DFT results

Q: What does r²SCAN give for Ru-site vanadium in B2 AlRu [Pm-3m] (remark: not checked against measurements)?
A: The isotropic principal value of the elastic dipole (positive if it expands the crystal) is 3.1 eV.

Task: estimate the DD-r²SCAN result for the complex formed by Si-site P and Ge-site B (P_{Si}–B_{Ge}) in zinc-blende Si0.5Ge0.5 [F-43m] (an ordered alloy, in its lowest form at each charge) (remark: not checked against measurements).
Answer: isotropic principal value of the elastic dipole (positive if it expands the crystal) (charge 0) -12.5 eV

Task: estimate the PBEsol result for Na in an interstitial position (Na_{i}) in cubic diamond (C) (in the lowest form on its migration path) (remark: the same calculation in r2SCAN missed its lab check).
Answer: isotropic principal value of the elastic dipole (positive if it expands the crystal) (charge +1, Fermi level at the valence band top) 38.8 eV

Q: What does r²SCAN give for a substitutional B impurity (B_{Si}) in diamond cubic Si (in its lowest form at each charge)?
A: The isotropic principal value of the elastic dipole (positive if it expands the crystal) (charge -1, Fermi level at the valence band top) is -11.0 eV.

Task: estimate the RPBE result for Ni-site Au (Au_{Ni}) in CaF2-type NiSi2 (remark: not checked against measurements).
Answer: isotropic principal value of the elastic dipole (positive if it expands the crystal) 13.4 eV

Task: estimate the r²SCAN result for Co on B's site in BN [F-43m] (in its lowest form at each charge) (remark: not checked against measurements).
Answer: isotropic principal value of the elastic dipole (positive if it expands the crystal) (charge -1, Fermi level at the valence band top) 23.7 eV

Task: estimate the r²SCAN result for Sn on Si's site in fluorite-type CoSi2 [Fm-3m] (remark: not checked against measurements).
Answer: isotropic principal value of the elastic dipole (positive if it expands the crystal) 12.6 eV

Q: What does r²SCAN give for Mn on Ge's site in diamond-cubic Ge [Fd-3m] (in its lowest form at each charge)?
A: The isotropic principal value of the elastic dipole (positive if it expands the crystal) (charge -2, Fermi level at the valence band top) is 3.1 eV.

Q: What does PBEsol give for Ni-site Ga (Ga_{Ni}) in B2 AlNi (remark: not checked against measurements)?
A: The isotropic principal value of the elastic dipole (positive if it expands the crystal) is 7.1 eV.